Computed values

Formula & System & Theory & Remark & Result \\
\hline
gaseous MnBr(CO) & name: bromo(carbonyl)manganese & PBE0-D3(BJ)//ωB97X-D3(BJ) & not checked against measurements & vertical ionisation energy (VIE) 7.69 eV; AIE 7.23 eV; vertical electron affinity (VEA) 1.00 eV \\
gaseous Ru(CO)2(PH3) & name: dicarbonyl(phosphine)ruthenium & CCSD(T)//ωB97X-D3(BJ) & not checked against measurements & vertical ionisation energy (VIE) 7.10 eV; AIE 6.96 eV; vertical electron affinity (VEA) 1.01 eV; adiabatic electron affinity EA_ad 1.24 eV; VDE of the anion 1.73 eV \\
gaseous Rh(NH2)3 & name: triamidorhodium & ωB97M-V//ωB97X-D3(BJ) & not checked against measurements & vertical ionisation energy (VIE) 7.93 eV; AIE 7.95 eV; adiabatic electron affinity EA_ad 0.72 eV \\
gaseous BCl(NEt2) & name: chloro(diethylamido)boron & B2GP-PLYP-D3(BJ)//ωB97X-D3(BJ) & not checked against measurements & vertical ionisation energy (VIE) 7.66 eV; AIE 6.07 eV; vertical electron affinity (VEA) 0.03 eV; adiabatic electron affinity EA_ad 0.46 eV; VDE of the anion 1.04 eV \\
gaseous SeCl(NMe2) & name: chloro(dimethylamido)selenium & PBE0-D3(BJ)//ωB97X-D3(BJ) & not checked against measurements & vertical ionisation energy (VIE) 8.62 eV; AIE 8.01 eV; electron affinity (adiabatic, anion in loosely held pieces) 1.61 eV; E(neutral) − E(anion) at the optimised anion geometry (weakly bound fragments) 3.76 eV \\
gaseous HfMe2 & name: dimethylhafnium & r²SCAN-D4//ωB97X-D3(BJ) & not checked against measurements; the spin-orbit correction may lower a closed shell slightly too much & vertical ionisation energy (VIE) 6.53 eV; AIE 6.23 eV; vertical electron affinity (VEA) 0.40 eV; adiabatic electron affinity EA_ad 0.42 eV \\
gaseous butyrolactone & name: γ-butyrolactone & r²SCAN-D4//ωB97X-D3(BJ) & this method's mean absolute error is over its lab check's limit & vertical ionisation energy (VIE) 9.96 eV \\
gaseous ScCl3(NHMe2) & name: trichloro(dimethylamine)scandium & r²SCAN-D4//ωB97X-D3(BJ) & not checked against measurements & vertical ionisation energy (VIE) 10.08 eV; adiabatic IP (cation fragments into a weakly bound complex) 9.21 eV; adiabatic electron affinity EA_ad 0.54 eV; VDE of the anion 1.31 eV \\